{"compound": "Ga2Al2N3As", "space_group": "Cm", "method": "PET-OMat-S (machine-learned potential)", "E_f [eV per atom]": -0.50}
{"compound": "MgZn2Se3", "space_group": "Imm2", "method": "r2SCAN+D3(BJ)-ATM", "E_f [eV per atom]": -1.03}
{"compound": "LuTaSe4", "space_group": "C2/c", "method": "HSE06 hybrid DFT", "E_f [eV per atom]": -1.20}
{"compound": "ZrPt2S5Se", "space_group": "P3m1", "method": "rVV10", "E_f [eV per atom]": -0.85}
{"compound": "Pb5HgSe6", "space_group": "C2/m", "method": "LAK", "remark": "doubtful: it includes the strain energy of another functional's geometry", "E_f [eV per atom]": -0.51}
{"compound": "Mg4VPAs6", "space_group": "Cm", "method": "WC", "remark": "doubtful: it includes the strain energy of another functional's geometry", "E_f [eV per atom]": -0.18}
{"compound": "Zr3TiSi4", "space_group": "Cm", "method": "PET-MAD-S 1.6 (machine-learned potential)", "E_f [eV per atom]": -0.91}
{"compound": "Rb2AgZrOF5", "space_group": "I4mm", "method": "r2SCAN+D3(BJ)-ATM", "E_f [eV per atom]": -3.02}